Calculated properties

(-111)-oriented monoclinic HfO2 after surface hydroxylation (2.3 × 10¹⁴ terminal and 2.3 × 10¹⁴ bridging OH groups/cm²), C atom (bonded to 2 O and C) of intact adsorbed EtCOOH, adsorbed at a surface density of 0.76 × 10¹⁴ per cm²
functional: HSE06 ΔSCF on r2SCAN+rVV10 geometries
remark: its lab check passed, but had no case like this; at best metastable, as a reacted form is lower; less sure, as electrons probably drifted into a level that the hole pulls down
core-level C 1s binding energy (from the vacuum level of the adsorbate-free surface, calibrated to one measured line): 294.51 eV

the reaction CH2CHCHO* → CH2CHCO* + H* on Rh(111)
functional: r2SCAN+rVV10//rev-vdW-DF2
remark: not checked against measurements; the slab's lower magnetic state isn't used
reaction energy (each species adsorbed separately): -0.28 eV

CaCu2P2 [I4/mmm], relaxed using the r2SCAN functional
functional: r2SCAN + Boltzmann transport with a constant mean free path
remark: not checked against measurements
transverse orbital magnetoresistance Δρ/ρ (averaged over three axes, with field times mean free path at 100 T nm): 1.8 %
transverse orbital magnetoresistance Δρ/ρ (averaged over three axes, with field times mean free path at 1000 T nm): 53 %
longitudinal orbital magnetoresistance Δρ/ρ (averaged over three axes, with field times mean free path at 100 T nm): 0.75 %
longitudinal orbital magnetoresistance Δρ/ρ (averaged over three axes, with field times mean free path at 1000 T nm): 9.9 %

an O vacancy with added 2 H near the interface of amorphous Al2O3 on amorphous InGaZnO4, 1.4 Å into the amorphous Al2O3 from interface 2
functional: hybrid DFT (HSE06)
remark: one site in one model; a nearby site is lower; a lower state of another sort isn't counted; a lower structure may be missing; not checked against measurements
binding energy (positive if bound) relative to 2 free H atoms (charge +2 before and after): 5.46 eV
binding energy (positive if bound) relative to 2 free H atoms (Fermi level at the CBM of amorphous InGaZnO4): 5.46 eV

rutile titania [P42/mnm], copper interstitial defect
functional: r2SCAN with HSE06 band edges
remark: a lower state may be missing
zero phonon line (hole capture at charge +1): 2.20 eV
relaxation energy (hole capture at charge +1): 1.02 eV
mean phonon energy (hole capture at charge +1): 51 meV
classical barrier to nonradiative capture (hole capture at charge +1): 0.34 eV
emission width at 300 K (hole capture at charge +1): 0.62 eV

complex of one oxygen vacancy and 2 hydrogen atoms near the a-Al2O3/a-InGaZn4O7 interface, 1.0 angstroms inside the InGaZn4O7 (amorphous) from interface 1
functional: DFT (r2SCAN)
remark: one site in one model; a lower structure may be missing; the passivant doesn't stay bonded at the defect; not checked against measurements
binding energy (positive if bound) relative to 2 separate atoms of interstitial H 6.9 Å into the amorphous InGaZn4O7 (Fermi level at the VBM of amorphous InGaZn4O7): -0.98 eV
binding energy (positive if bound) relative to 2 separate atoms of interstitial H 6.9 Å into the amorphous InGaZn4O7 (Fermi level at mid-gap of amorphous InGaZn4O7): -0.98 eV
binding energy (positive if bound) relative to 2 separate atoms of interstitial H 6.9 Å into the amorphous InGaZn4O7 (Fermi level at the CBM of amorphous InGaZn4O7): -0.98 eV

substitutional carbon on the silicon site in the vicinity of the polar-face 4H-SiC/SiO2 interface, 1.4 Å deep in 4H-SiC from interface 2, SiO2 on the (000-1) C face, 4-fold C-coordinated site
functional: hybrid DFT (HSE06)
remark: one site in one model
net spin moment (charge state +2): 0.00 μB
length of the C atom's shortest bond, to C (charge state +2): 1.283 Å
intrinsic atomic orbital (IAO) charge of the C atom (charge state +2): 0.02 e

gaseous GaC6H16NO in the saturated vapor over solid Ga2(dmae)2(Me)4, molecular crystal, space group Pna21, hypothetical packing copied from the In analogue
functional: r2SCAN-D4//rev-vdW-DF2
remark: the same calculation in rev-vdW-DF2 missed its lab check on differences between like compounds; melting and decomposition are ignored; this method overstates metal-organics' vapor pressures, on average over tenfold
mole fraction (at the temperature where the vapor pressure is 1 Torr): 0.043

otherwise H-passivated Si(001)-2×1 surface with rebonded SB steps, reaction Si3H8(g) → SiH(SiH3)2* + H* (dissociative adsorption) at the two atoms of the upper terrace's last dimer (bare Si and bare Si), A = 4.73 nm² per surface cell
functional: transition-state theory on RPBE//r2SCAN+rVV10
remark: r2SCAN+rVV10 missed its lab check on barriers
log10 of the rate of crossing the barrier in s⁻¹ (from the gas at 1 Torr, per free site, 400 °C): -1.8
log10 of the rate of crossing the barrier in s⁻¹ (from the gas at 1 Torr, per free site, 600 °C): -1.2
log10 of the rate of crossing the barrier in s⁻¹ (from the gas at 1 Torr, per free site, 800 °C): -0.8
log10 of the rate of crossing the barrier in s⁻¹ (from the gas at 1 Torr, per free site, 1000 °C): -0.5

zinc-blende silicon carbide, nitrogen interstitial defect, 3C polytype, charge 0, spin 1/2, about C2v symmetry, nucleus: C with 1 N at 1.38 Å and 2 Si at 1.79 Å, with the most spin
functional: hybrid DFT (HSE06)
principal ¹³C hyperfine value (smallest in size): 1.00 MHz
principal ¹³C hyperfine value (middle in size): 3.30 MHz
principal ¹³C hyperfine value (largest in size): 201 MHz
core-polarization part of the isotropic ¹³C hyperfine coupling: -77.0 MHz

Si3H8 on (010)-oriented NiSi with a mixed Ni/Si terminating layer (crystal axes chosen so that b < a < c)
functional: rev-vdW-DF2
remark: this method missed its lab check on binding energies; an adsorbate has partly split; some starts fell apart, so it may be short-lived
harmonic free energy of adsorption at 10 Pa (200 °C): -0.27 eV
harmonic free energy of adsorption at 10 Pa (300 °C): 0.02 eV
harmonic free energy of adsorption at 10 Pa (400 °C): 0.31 eV

gaseous GeMe2(vinyl), name: dimethyl(vinyl)germanium
functional: binary-encounter-Bethe (BEB) theory on Hartree-Fock orbitals with an ωB97M-V threshold
remark: not checked against measurements
electron-impact ionization rate coefficient (Maxwellian electrons, kT = 2 eV): 8e-16 m³/s
electron-impact ionization rate coefficient (Maxwellian electrons, kT = 3 eV): 4.5e-15 m³/s
electron-impact ionization rate coefficient (Maxwellian electrons, kT = 5 eV): 2.4e-14 m³/s
electron-impact ionization rate coefficient (Maxwellian electrons, kT = 10 eV): 1.1e-13 m³/s

ZnEt2 adsorbed on Ge(100)-(2×1), with one OH and one H on each dimer, and every OH on the same side of the row, intact molecule, surface coverage 0.78 nm^-2
functional: ωB97M-V//r2SCAN+rVV10
remark: not checked against measurements; at best metastable, as a reacted form is lower in r2SCAN+rVV10
adsorption energy (negative if bound): -0.78 eV

gaseous SbBr(NH2), name: amidobromoantimony
functional: ωB97M-V//ωB97X-D3(BJ)
remark: not checked against measurements
adiabatic electron affinity: 1.57 eV

zinc-blende aluminum arsenide [F-43m], boron-for-aluminum substitution
functional: DD-RSH-CAM
only stable charge: 0.00 e

adsorbate-free Y2O3(111) (bixbyite), surface area of 1.94 nm² per cell
functional: r2SCAN+rVV10
highest occupied level of the slab's upper half (relative to vacuum): -5.70 eV
lowest unoccupied level of the slab's upper half (relative to vacuum): -2.19 eV